First-principles data

1. Al$_{2}$O$_{3}$ (amorphous, bare surface), HfCl4 adsorbed on a full inhibitor layer of (dimethylamino)trimethylsilane (bound by SiMe3(NMe2) → SiC4H12N* + CH3*; 0.9 per nm²), simulation cell cross-section 1.11 nm²: rev-vdW-DF2//r2SCAN+rVV10 (remark: not checked against measurements; includes a rearrangement of the surface; one patch of a glass that a learned potential made) molecular adsorption energy (negative if bound) -2.10 eV
2. clean (0001) facet of Ru, bis(cyclopentadienyl)ruthenium adsorbed on a full inhibitor layer of butylphosphonic acid (bound by BuPO3H2 → PC4H10O3* + ½ H2; 5.7 per nm²), less one molecule per cell,, simulation cell cross-section 1.57 nm²: rev-vdW-DF2//r2SCAN+rVV10 (remark: not checked against measurements; the reference layer relaxed to a lower form) molecular adsorption energy (negative if bound) -0.44 eV
3. bare W(110), tetrakis(ethylmethylamido)hafnium adsorbed on a full inhibitor layer of ethanol (bound by EtOH → C2H5O* + ½ H2; 6.7 per nm²), less one molecule per cell,, 1.48 nm² cell: optB88-vdW//r2SCAN+rVV10 (remark: not checked against measurements; the reference layer relaxed to a lower form) molecular adsorption energy (negative if bound) -1.06 eV
4. a-TiO$_{2}$ with an OH site density of 4.1 sites/nm², MoCl5 adsorbed on a full inhibitor layer of bis(dimethylamino)dimethylsilane (bound by SiMe2(NMe2)2 + H* → SiC4H12N* + C2H7N; 2.0 per nm²), less one molecule per cell,, simulation cell cross-section 1.46 nm²: optB88-vdW//r2SCAN+rVV10 (remark: not checked against measurements; one patch of a glass that a learned potential made) molecular adsorption energy (negative if bound) -1.55 eV
5. a-InGaZnO$_{4}$ with an OH site density of 6.9 sites/nm², MoO2Cl2 adsorbed, simulation cell cross-section 1.16 nm²: ωB97M-V//r2SCAN+rVV10 (remark: not checked against measurements; one patch of a glass that a learned potential made; the adsorbed molecule has a nearly broken bond; the slab has a lower form) molecular adsorption energy (negative if bound) -2.06 eV
6. a-SiO$_{2}$ with an OH site density of 4.1 sites/nm², RuO4 adsorbed on a full inhibitor layer of trimethoxy(phenyl)silane (bound by SiPh(OMe)3 + H* → SiC8H11O2* + CH4O; 2.1 per nm²), less one molecule per cell,, simulation cell cross-section 1.45 nm²: r2SCAN+rVV10 (remark: not checked against measurements; one patch of a glass that a learned potential made; the reference layer relaxed to a lower form; the slab has a lower form) molecular adsorption energy (negative if bound) -0.60 eV
7. amorphous Si$_{3}$N$_{4}$ with 4.3×10¹⁴ cm⁻² NH$_{2}$ and 4.3×10¹⁴ cm⁻² NH, trimethoxy(phenyl)silane adsorbed, simulation cell cross-section 1.16 nm²: HSE06-D3(BJ)//r2SCAN+rVV10 (remark: not checked against measurements; one patch of a glass that a learned potential made; the reference surface relaxed to a lower form; the slab has a lower form) molecular adsorption energy (negative if bound) -1.11 eV
8. a-HfO$_{2}$ with an OH site density of 6.7 sites/nm², bis(ethylcyclopentadienyl)ruthenium adsorbed on a full inhibitor layer of 3-hexyne (bound by hexyne + H* → C6H11*; 2.5 per nm²), less one molecule per cell,, simulation cell cross-section 1.19 nm²: ωB97M-V//r2SCAN+rVV10 (remark: not checked against measurements; crowded by its periodic images; one patch of a glass that a learned potential made) molecular adsorption energy (negative if bound) -1.16 eV